{"formula": "Pt(MeCp)Me3 adsorbed on bare W(110)", "case": "coverage 0.88 per nm², intact", "xc": "r²SCAN+rVV10", "remark": "partly dissociated, with a bond stretched by over 18%; at best metastable, as a reacted form is lower in r2SCAN+rVV10", "largest change in Pt–C bond distance upon adsorption [Å]": 2.240, "maximum change in C–C bond length upon adsorption [Å]": 0.137, "largest change in C–H bond distance upon adsorption [Å]": 0.066}